Calculated properties

Within DFT-r2SCAN, V2TaN3 in No. 123 (remark: without LO-TO splitting) is found to have a maximum zone-center phonon frequency (no LO-TO splitting) of 672 1/cm.